Calculated properties

* CaF$_2$ [Fm$\bar{3}$m, no. 225], ε_[111] = -1%, uniaxial: MACE-MPA-0 (machine-learned potential) strain energy per atom 0.290 meV atom⁻¹, uniaxial stress (+ tensile, − compressive) -0.663 GPa